| Crystal | System | Functional | Remark | Vertical charge transition level above the VBM of amorphous Hf₀.₅Zr₀.₅O₂ (charge -1 → -2) [eV] | Relaxation energy after the vertical transition from charge -1 to -2 [eV] | 1D configuration coordinate offset ΔQ, charge states -1/-2 [amu^½ Å] |
|---|---|---|---|---|---|---|
| oxygen interstitial close to the amorphous Hf₀.₅Zr₀.₅O₂/amorphous SiO₂ interface | 4.0 Å from interface 1 inside amorphous Hf₀.₅Zr₀.₅O₂, coordinated by 3 Hf + 1 O in the +2 charge state and by 1 Hf + 1 Si in the -2 state | DFT-HSE06 | one site in one model; a metastable level; the glass itself may hold the carrier; includes a wider rearrangement of the stack; not converged with the cell's size; its depth differs with its charge; this method missed its lab check; includes rebonding | 2.92 | 1.97 | 16.5 |